Simulation summary

GGA-PBEsol run on KAgO [I4/mmm] finished: mean electron effective mass = 0.55 electron masses
LDA run on hexagonal Cu2AsCl [P-6m2], under an applied pressure of 8 GPa finished: density of states within about 0.4 eV of the Fermi level = 0.269 states/eV per atom
revPBE run on L12 ScAl3 [Pm-3m] finished: density of states within about 0.2 eV of the Fermi level = 0.325 states/eV per atom, mean Fermi velocity = 7.240 10⁵ m/s
r²SCAN run on tetragonal IrRhAl2 [P4/mmm] (remark: doubtful: it includes the strain energy of another functional's geometry) finished: formation energy = -1.08 eV per atom
LDA run on trigonal TaTiCrC [P-3m1] finished: volume = 12.4 Å³ per atom
MACE-MPA-0 (machine-learned potential) run on orthorhombic Pt5NiSi3 [Amm2] finished: volume = 14.4 Å³ per atom
r²SCAN run on InGa2Sb3 [P3m1] finished: volume = 30.7 Å³ per atom
LDA run on trigonal PbAl2SnO6 [P-3m1], at the lattice parameters of PbAl2GeO6 finished: density of states within about 0.2 eV of the Fermi level = 0.098 states/eV per atom
revPBE run on trigonal Co3V2Si4 [P-3m1] finished: calculated band gap = 0.00 eV
GGA-PBE run on Cu3In5 [Pm], -0.5% biaxial strain in the (001) plane finished: density of states within about 0.2 eV of the Fermi level = 0.344 states/eV per atom
LDA run on trigonal GaAlN2 [P3m1], P3m1 ordering, 12% unlike pairs (remark: doubtful: it includes the strain energy of another functional's geometry) finished: formation energy = -1.29 eV per atom
GGA-PBEsol run on rhombohedral BaPbS2 [R-3m], uniaxial strain ε = -1% along [11-20] finished: volume = 28.8 Å³ per atom
optB88-vdW run on hexagonal HfSe2 [P6_3/mmc] finished: lowest optical phonon at the zone centre (negative if imaginary) = 24.04 cm⁻¹
PBE+D3(BJ) run on orthorhombic NbWS3Te [Pmm2], uniaxial strain ε = +2.4% along [001] finished: energy relative to the unstrained cell = 2.849 meV/atom, uniaxial stress, positive in tension = 2.221 GPa
PET-MAD-S 1.6 (machine-learned potential) run on Sc2AgCu [P4mm] (remark: without LO-TO splitting) finished: highest zone-center phonon frequency = 221 cm⁻¹
optB88-vdW run on HfZr2TaSe8 [P2/m] finished: formation energy = -1.27 eV per atom